Calculated properties

| compound | symmetry | system | functional | strain energy per atom [meV per atom] | tension-positive uniaxial stress [GPa] |
|---|---|---|---|---|---|
| InGaN2 | P3m1 | +1.5% uniaxial strain along [1-100], other dimensions held | PET-MAD-S 1.6 (machine-learned potential) | 2.321 | 3.705 |